First-principles data

We ran r²SCAN on Pt on Al's site in wurtzite AlN (P63mc) (net spin 2 μB at charge +1 and 3 μB at charge 0) (remark: this method missed its lab check) and found that its ε(1+/0) − E_v is 1.18 eV and its E_c − ε(1+/0) is 3.72 eV.
We ran r2SCAN + T-matrix on Fe on B's site in BN (F-43m) (charge -1, 4 unpaired electrons) (remark: not checked against measurements; the defect's scattering is probably a little low; a charged defect's resonance can depend on the cell's size; leaves out scattering by the defect's spin or reorientation) and found that its lowest phonon scattering resonance frequency (sharp or broad) from phase-shift analysis is 5.9 THz.
When Si on La's site next to Zr on La's site in hexagonal La2O3 (P-3m1) (charge +1, spin 1/2, about Cs symmetry, nucleus: La with 7 O at 2.37 to 2.65 Å, 3.6 Å from the atom with the most spin, mean of 2 alike) is calculated with DD-PBE0 on HSE06 geometries (remark: this charge is never the stable one), the ∫(ρ↑ − ρ↓) dV over the atom's Voronoi cell is 0.039 electrons.
We ran PBEsol on HSE06 geometries on Nb on Hf's site next to Zr on Hf's site in monoclinic HfO2 (P21/c) (charge -1, spin 1, about C1 symmetry, nucleus: Nb with 7 O at 2.11 to 2.28 Å, part of the defect and with the most spin) and found that its ∫(ρ↑ − ρ↓) dV over the atom's Voronoi cell is 1.305 electrons.
We ran ωB97M-V/SMD//B3LYP-D4 on the first transition state in the aqueous cleavage of the Ge-O bond of Ge(OH)3-OSiH3 (a cluster model of SiGe's oxide) by acid hydrolysis with H3O⁺ (4 further explicit waters, etchant at 1 mol/L, associative path; at this point: Ge-O forms) and found that its Wiberg bond order between the central Ge and the leaving O is 0.70, its charge of the central Ge in Knizia's intrinsic atomic orbital scheme is 1.77 e, its charge of the departing O atom in the intrinsic atomic orbital basis is -0.96 e and its Wiberg bond index (WBI) for the incipient Ge–O bond is 0.10.
We ran PBEsol ΔSCF on r2SCAN+rVV10 geometries on a Zr atom (in C3H9NOZr; bonded to N and O, and to 3 O of the surface) of the adsorbed product of the step (O)2Zr(NEtMe)2* + H2O → (O)2Zr(NEtMe)(OH)* + HNEtMe (earlier: Zr(NEtMe)4 binds at O-H and loses NEtMe as HNEtMe, then the grafted group loses NEtMe as HNEtMe to another O-H) on (1̄11)-oriented monoclinic ZrO₂ after surface hydroxylation (4.5 × 10¹⁴ OH/cm² in bridging sites) (0.75 nm⁻² coverage) (remark: its lab check passed, but had no case like this; its calibration, in a metal, may not carry over; the product may have lower forms; less sure for a transition metal in a compound) and found that its binding energy E_b of the zirconium 3d5/2 level with respect to the vacuum level of the surface without adsorbates (calibrated to one measured line) is 185.13 eV.
When a Ga atom (bonded to 4 O; 3.54 Å from the defect) at an O vacancy holding two H (charge 0; as two H on metals; the missing O was bonded to 2 In and 1 Ga; nearest metals Ga at 1.9 Å, In at 2.0 Å, In at 2.1 Å, In at 3.4 Å and In at 3.8 Å) in a-InGaO (In:Ga = 2:1) is calculated with r²SCAN (remark: not checked against measurements; a learned potential made the glass; the structure isn't a minimum in HSE06; includes a lasting rearrangement of the glass; with the core hole its sign may differ), the Ga 1s XPS binding energy shift (initial-state approximation) referenced to the mean of all Ga sites in the defect-free film is -0.25 eV and the initial-state Ga 1s core-level binding energy shift relative to the same atom in the defect-free structure is -0.17 eV.
We ran ωB97M-V/SMD//B3LYP-D4 on aqueous germanium–germanium bond oxidation in the Ge(OH)F₂–GeH₃ cluster model of Ge with HO₂⁻ as the oxidant (3 more waters included explicitly, 1 mol dm⁻³ etchant, oxidation proceeds stepwise) (remark: this method missed its lab check; probably too high, as this functional overestimates saddles with a long O-O bond) and found that its Gibbs energy of the second transition state relative to the separated reactants (Ge-O forms and O-O breaks, 25 °C) is 46.9 kJ/mol.
We ran ωB97M-V/C-PCM//B3LYP-D4 on H₃PO₄-assisted hydrolysis of the Si–Ge bond in the SiGe cluster model Si(GeH₃)₂(OH)-GeH₃ in aqueous solution (adduct-free direct pathway, 1 M etchant, 3 added explicit waters) (remark: this method missed its lab check) and found that its Gibbs free energy of association of the separated reactants into the reactant complex at 25 °C is 17.4 kJ/mol, its ΔG_TS1 vs. isolated reactants (Si-O forms, Si-Ge breaks, H transfer, 25 °C) is 104.2 kJ/mol, its relative Gibbs energy ΔG of the intermediate (bond cleaved, incoming group bound to the central atom, 25 °C, separated reactants as zero) is 89.5 kJ/mol, its G(TS2, 2 H transfers) − G(separated reactants) at 25 °C is 90.1 kJ/mol and its G(product complex) − G(separated reactants) at 25 °C is -49.0 kJ/mol.
We ran PBE0-D3(BJ)/SMD//B3LYP-D4 on the H₂O₂-induced oxidation in water of the In–P linkage in an In(OH)₂(H₂O)–PH₂ cluster representing InP (microsolvated by 4 additional H2O, etchant at 1 M, multistep oxidative route, not the lowest identified) (remark: this method missed its lab check; the metal has fewer neighbors than in many solids, so may react far more easily than its film; the metal may hold too few waters; ωB97M-V's barriers on metals are below measured ones) and found that its effective activation Gibbs energy at 25 °C (maximum rise above the lowest preceding minimum, reactants included) is 101.0 kJ/mol.
When monoclinic ZrO₂, space group P21/c, doped with terbium (18.8% of cation sites) and containing 4.69% compensating oxygen vacancies (stress-free, Zr₂₆Tb₆O₆₁ SQS supercell, one configuration) is calculated with GGA-PBEsol, the mean static dielectric constant at fixed strain is 19.8, the smallest principal component of the clamped static dielectric tensor is 17.5, the intermediate principal component of the static permittivity tensor (clamped) is 20.3 and the largest principal static ε_r at constant strain is 21.6.
When the transition state in the aqueous cleavage of the Sn-N bond of Sn(OH)3-NHSn(OH)3 (a cluster model of the oxidised surface of a nitride of Sn) by OH⁻ (3 further explicit waters, etchant at 1 mol/L, hydrolysis; at this point: Sn-N breaks) is calculated with B3LYP-D4/C-PCM, the magnitude of the imaginary frequency ν‡ is 103 cm⁻¹.